Compound	Space group	System	Theory	Shortest Sn···Sn pair distance d_min [Å]
Y6Pd3In22Sn2	P2	middle pair	DFT (r2SCAN)	4.484